Computed values

With vdW-DF2, we obtain for SiI4/NiSi(010), clean surface, Pnma setting (b shortest) (coverage 0.89 per nm², reacted: split into SiI2 (on Ni and Si) and 2 × I (on Ni and Si), 2 I-Si bonds opened) (remark: not checked against measurements; the thin slab distorts; the surface is metastable, as it has a lower form; other products may be lower) an energy of reactive adsorption from the gas phase, negative for exothermic adsorption of -2.75 eV.

With rev-vdW-DF2//r²SCAN+rVV10, we obtain for hexafluorobutadiene adsorbed on amorphous SiO2 with 4.1 Si-CH3 per nm² (coverage 0.69 per nm², reacted: split into C5H3F5 (with CH3 from the surface, unbound) and F (on Si), 1 C-F bond opened and 1 C-C bond formed) (remark: not checked against measurements; one small patch, and a learned potential made the glass; other products may be lower) an energy of reactive adsorption from the gas phase, negative for exothermic adsorption of -2.95 eV.

With rev-vdW-DF2, we obtain for PH3 over W(110) half covered by a (2×1) O adlayer in threefold hollows (coverage 0.88 per nm², reacted: split into PH2 (on W) and H (on W), 1 P-H bond opened) (remark: not checked against measurements; other products may be lower) an energy of reactive adsorption from the gas phase, negative for exothermic adsorption of -1.74 eV.

With vdW-DF2, we obtain for SiMeCl3 adsorbed on bare Cu(111) (coverage 1.14 per nm², reacted: split into SiCH3Cl2 (on Cu) and Cl (on Cu), 1 Si-Cl bond opened) (remark: the same calculation in r2SCAN+rVV10 missed its lab check; other products may be lower) an energy of reactive adsorption from the gas phase, negative for exothermic adsorption of -0.37 eV.

Calculations on AlMe2(OiPr) adsorbed on Si(100)-(2×1), with one H on each dimer atom (coverage 0.85 per nm², reacted: its O on 1 Si, its Al on 1 Si, inserted into a surface bond, and in the surface 1 Si-Si bond opened) with HSE06-D3//r²SCAN+rVV10 (remark: not checked against measurements; counts from the monomer, though the vapour can be largely dimers; other products may be lower) yield an energy of reactive adsorption from the gas phase, negative for exothermic adsorption of -1.14 eV.

Calculations on GaEt3 adsorbed on bare β-Ga2O3(010) (coverage 0.73 per nm², reacted: split into GaC4H10 (on O) and C2H5 (on Ga), 1 Ga-C bond opened) with HSE06-D3//r²SCAN+rVV10 (remark: not checked against measurements; the surface is metastable, as it has a lower form; other products may be lower) yield an energy of reactive adsorption from the gas phase, negative for exothermic adsorption of -3.87 eV.

With r²SCAN+rVV10, we obtain for HCl adsorption complex on hydroxylated α-Al2O3(1-102) (4.1 terminal OH/nm², 4.1 bridging OH/nm²) (coverage 0.82 per nm², reacted: split into Cl (on Al) and H (on O), 1 Cl-H bond opened) (remark: not checked against measurements) an energy of reactive adsorption from the gas phase, negative for exothermic adsorption of -2.12 eV.

Calculations on atomic O adsorbed on hydroxylated rutile SnO2(110), with 4.7 terminal OH and 4.7 bridging OH per nm² (coverage 0.78 per nm², reacted: O2H (with OH from the surface, on Sn)) with r²SCAN+rVV10 (remark: not checked against measurements; depends on the slab's thickness; other products may be lower) yield an energy of reactive adsorption from the gas phase, negative for exothermic adsorption of -1.92 eV.

With RPBE-D3//r²SCAN+rVV10, we obtain for the fluorine adatom on GaAs(110) functionalized with one OH group at each top-layer gallium and one hydrogen atom at each top-layer arsenic (coverage 0.74 per nm², reacted: HF (with H from the surface, unbound)) (remark: not checked against measurements; the surface is metastable, as it has a lower form; other products may be lower) an energy of reactive adsorption from the gas phase, negative for exothermic adsorption of -3.59 eV.

With RPBE-D3//r²SCAN+rVV10, we obtain for adsorbed HCl on fluorinated bixbyite-phase Y2O3(111) with a bridging F density of 3.1 nm⁻² (coverage 0.52 per nm², reacted: split into Cl (on Y) and H (on O), 1 Cl-H bond opened) (remark: not checked against measurements; other products may be lower) an energy of reactive adsorption from the gas phase, negative for exothermic adsorption of -2.39 eV.

With r²SCAN+rVV10, we obtain for NF3 on bare θ-phase TaN(0001) terminating in Ta (coverage 1.12 per nm², reacted: split into N (on Ta) and 3 × F (on Ta), 3 F-N bonds opened) (remark: this method missed its lab check; the surface is metastable, as it has a lower form; other products may be lower) an energy of reactive adsorption from the gas phase, negative for exothermic adsorption of -16.78 eV.

Calculations on Si2Cl6/a-InGaZnO4 with 6.9 surface OH groups per nm² (coverage 0.86 per nm², reacted: split into Si2Cl5 (on O) and Cl (on Ga), 1 Si-Cl bond opened) with r²SCAN+rVV10 (remark: not checked against measurements; one small patch, and a learned potential made the glass; the surface is metastable, as it has a lower form; other products may be lower) yield an energy of reactive adsorption from the gas phase, negative for exothermic adsorption of -2.46 eV.

Calculations on SiH3(NMe2) adsorbed on bare rutile TiO2(110) (coverage 0.87 per nm², reacted: its Si on 2 O, rearranged, and in the adsorbate 1 Si-H bond opened and 1 N-H bond formed) with rev-vdW-DF2//r²SCAN+rVV10 (remark: not checked against measurements; electrons probably enter the slab's conduction band, so it's sensitive to the cell and method; depends on the slab's thickness; other products may be lower) yield an energy of reactive adsorption from the gas phase, negative for exothermic adsorption of -2.07 eV.

With ωB97M-V//r²SCAN+rVV10, we obtain for BCl3 on hydroxylated wz-ZnO(10-10) (3.0 terminal OH, 3.0 bridging OH, 3.0 H2O per nm²) (coverage 0.75 per nm², reacted: split into BOHCl2 (with OH from the surface, unbound) and Cl (on Zn), 1 B-Cl bond opened) (remark: not checked against measurements; other products may be lower) an energy of reactive adsorption from the gas phase, negative for exothermic adsorption of -2.03 eV.

With r²SCAN+rVV10, we obtain for CoCp(CO)2 adsorbed on Ir(111), with a quarter layer of O in fcc hollows (2×2) (coverage 0.98 per nm², reacted: split into CoC6H5O (on Ir) and CO (on Ir), 1 Co-C bond opened) (remark: not checked against measurements; other products may be lower) an energy of reactive adsorption from the gas phase, negative for exothermic adsorption of -3.46 eV.

Calculations on Br2 adsorbed on bare Mo(110) (coverage 0.89 per nm², reacted: split into 2 × Br (on Mo), 1 Br-Br bond opened) with rev-vdW-DF2 (remark: the same calculation in r2SCAN+rVV10 missed its lab check) yield an energy of reactive adsorption from the gas phase, negative for exothermic adsorption of -5.63 eV.

Calculations on SiHMe3 adsorbed on bare C54-TiSi2(001) (coverage 0.64 per nm², reacted: split into SiC3H9 (on Si and Ti) and H (on Si and Ti), 1 Si-H bond opened) with rev-vdW-DF2 (remark: not checked against measurements; the thin slab distorts; the surface is metastable, as it has a lower form; other products may be lower) yield an energy of reactive adsorption from the gas phase, negative for exothermic adsorption of -0.95 eV.

Calculations on AlEt3 adsorbed on bare Ti(0001) (coverage 0.84 per nm², reacted: split into AlC6H9 (on Ti) and 6 × H (on Ti), 6 C-H bonds opened) with rev-vdW-DF2 (remark: the same calculation in r2SCAN+rVV10 missed its lab check; the program warned about an electronic state; counts from the monomer, though the vapour can be largely dimers; other products may be lower) yield an energy of reactive adsorption from the gas phase, negative for exothermic adsorption of -8.10 eV.

With ωB97M-V//r²SCAN+rVV10, we obtain for hydroxylated monoclinic HfO2(-111) (2.3 terminal OH and 2.3 bridging OH per nm²) with adsorbed COS (coverage 0.76 per nm², reacted: CHSO2 (with OH from the surface, on Hf)) (remark: not checked against measurements; other products may be lower) an energy of reactive adsorption from the gas phase, negative for exothermic adsorption of -0.89 eV.

With vdW-DF2, we obtain for O3 adsorbed on TiN(111) with a full monolayer of O at the next N lattice sites and 1/3 ML H bonded to the O (coverage 1.08 per nm², reacted: split into O (on Ti) and O2 (on Ti), 1 O-O bond opened) (remark: not checked against measurements; an idealized termination; other products may be lower) an energy of reactive adsorption from the gas phase, negative for exothermic adsorption of -8.68 eV.

With rev-vdW-DF2, we obtain for SiI4 on (1×1)-H/Ru(0001), H at fcc sites (coverage 0.99 per nm², reacted: split into SiI3 (on Ru) and I (on Ru), 1 I-Si bond opened) (remark: not checked against measurements; other products may be lower) an energy of reactive adsorption from the gas phase, negative for exothermic adsorption of -0.97 eV.

With vdW-DF2, we obtain for Ta(NMe2)5 adsorbed on bare RuAl(110) (coverage 1.00 per nm², reacted: split into TaC8H24N4 (on Al and Ru), C2H5N (on Al and Ru) and H (on Ru), 1 Ta-N and 1 C-H bonds opened) (remark: the same calculation in r2SCAN+rVV10 missed its lab check; other products may be lower) an energy of reactive adsorption from the gas phase, negative for exothermic adsorption of -0.64 eV.

Calculations on SiCl4 on the clean bixbyite In2O3(111) surface (coverage 0.56 per nm², reacted: split into SiCl3 (on O) and Cl (on In), 1 Si-Cl bond opened) with ωB97M-V//r²SCAN+rVV10 (remark: not checked against measurements; other products may be lower) yield an energy of reactive adsorption from the gas phase, negative for exothermic adsorption of -3.42 eV.

With r²SCAN+rVV10, we obtain for HCl adsorbate on a bare hexagonal La2O3(0001) slab (coverage 0.83 per nm², reacted: split into Cl (on La) and H (on O), 1 Cl-H bond opened) (remark: not checked against measurements; other products may be lower) an energy of reactive adsorption from the gas phase, negative for exothermic adsorption of -1.96 eV.

Calculations on HF on clean TaC(100) (coverage 0.78 per nm², reacted: split into F (on Ta) and H (on Ta), 1 F-H bond opened) with r²SCAN+rVV10 (remark: this method missed its lab check; other products may be lower) yield an energy of reactive adsorption from the gas phase, negative for exothermic adsorption of -1.87 eV.

Calculations on SF6 adsorbed on bare Co(0001) (coverage 1.19 per nm², reacted: split into SF4 (on Co) and 2 × F (on Co), 2 S-F bonds opened) with rev-vdW-DF2 (remark: the same calculation in r2SCAN+rVV10 missed its lab check; other products may be lower) yield an energy of reactive adsorption from the gas phase, negative for exothermic adsorption of -2.72 eV.

Calculations on AlMe2Cl adsorbed on bare Ta(110) (coverage 0.81 per nm², reacted: split into AlC2H5 (on Ta), H (on Ta) and Cl (on Ta), 1 Al-Cl and 1 C-H bonds opened) with vdW-DF2 (remark: the same calculation in r2SCAN+rVV10 missed its lab check; counts from the monomer, though the vapour can be largely dimers; other products may be lower) yield an energy of reactive adsorption from the gas phase, negative for exothermic adsorption of -2.18 eV.

Calculations on Si(nPr)Cl3 adsorbed on bare Cu2O(111) (coverage 0.81 per nm², reacted: split into SiC3H7Cl2 (on Cu and O) and Cl (on Cu), 1 Si-Cl bond opened) with RPBE-D3//r²SCAN+rVV10 (remark: not checked against measurements; other products may be lower) yield an energy of reactive adsorption from the gas phase, negative for exothermic adsorption of -2.44 eV.

With vdW-DF2, we obtain for CF2 on unpassivated CoSi2(111), Si-Co-Si trilayer-terminated (coverage 0.91 per nm², reacted: split into CF (on Co and Si) and F (on Si), 1 C-F bond opened) (remark: not checked against measurements; other products may be lower) an energy of reactive adsorption from the gas phase, negative for exothermic adsorption of -2.93 eV.

Calculations on Hf(NMe2)4 adsorbed on Si0.5Ge0.5(100), with OH on each dimer's Si and H on its Ge, on alternate sides of the row (coverage 0.82 per nm², reacted: HfC8H25N4 (with H from the surface, on O)) with HSE06-D3//r²SCAN+rVV10 (remark: not checked against measurements; one random arrangement of the alloy; other products may be lower) yield an energy of reactive adsorption from the gas phase, negative for exothermic adsorption of -2.50 eV.